tetragonal Mg3Sc12Zr in P4/mmm, no. 123, La_Sc defect (site 2 of 5), 1 in every 24 substituted / GGA-PBEsol / substitutional energy 0.4 eV
trigonal ordered Hf0.5Zr0.5SeTe in P3m1, no. 156, Sc_Zr defect (site 1 of 2), 1 in every 6 substituted / rVV10 / substitutional energy -0.3 eV
monoclinic Cu2GeHgS2Se2 in C2, no. 5, I_Se defect, 1 in every 8 substituted / r2SCAN+D3(BJ)+SOC (remark: doubtful: it includes the strain energy of another functional's geometry) / substitutional energy 1.0 eV
monoclinic AuPd3Te8 in C2/m, no. 12, As_Au defect, 1 in every 4 substituted / r2SCAN+SOC (remark: doubtful: it includes the strain energy of another functional's geometry) / substitutional energy 0.4 eV
tetragonal AsCu3S4 in I-42m, no. 121, Se_Cu defect (site 1 of 2), 1 in every 12 substituted / r2SCAN+D4 / substitutional energy 2.4 eV
orthorhombic BaMgF4 (barium magnesium tetrafluoride) in Cmc2_1, no. 36, Cu_Mg defect, 1 in every 4 substituted / PET-OMat-S (machine-learned potential) / substitutional energy 6.0 eV
TaIr2 in Pnma, Ti substituting for Ta, 1 in 8 / HSE06 hybrid DFT / substitutional energy -0.3 eV
tetragonal CuPdPtSn in I-4m2, no. 119, Ag_Pt defect, 1 in every 8 substituted / r2SCAN+rVV10 (remark: doubtful: it includes the strain energy of another functional's geometry) / substitutional energy 1.2 eV
Lu2Si2O7 in C2/m, Ni substituting for Si, 1 in 6 / GAM (remark: doubtful: it includes the strain energy of another functional's geometry) / substitutional energy 9.0 eV
chalcopyrite cadmium silicon diarsenide, Be_Cd defect, 1 in every 8 substituted / rSCAN (remark: doubtful: it includes the strain energy of another functional's geometry) / substitutional energy 0.3 eV
rhombohedral ordered In0.25Ga0.75P0.875As0.125 in R3m, no. 160, Cd_Ga defect (site 6 of 6), 1 in every 18 substituted / HSE06 hybrid DFT / substitutional energy 1.7 eV
orthorhombic Ca2Ga4IrPd3 in C222, no. 21, Cd_Ga defect (site 1 of 3), 1 in every 12 substituted / MACE-MPA-0 (machine-learned potential) / substitutional energy 0.6 eV